Simulation summary

1. BaSnO2Se (P4/mmm): PBEsol (remark: doubtful) density of states within about 0.2 eV of the Fermi energy 0.149 states/eV per atom